| formula | symmetry | case | functional | surface formation energy [J/m^2] |
|---|---|---|---|---|
| CoAgAl$_{2}$ (110) | Fm-3m | 6.4-Å-thick slab | r2SCAN meta-GGA | 1.20 |